DFT results

MgWO3(TeO3) (R3, no. 146) / r2SCAN+rVV10 / E above hull: 114 meV atom⁻¹ / cohesive energy (E_coh): 5.37 eV/atom / ρ: 5.76 g/cm³ / formation energy per atom including spin-orbit coupling: -2.044 eV/atom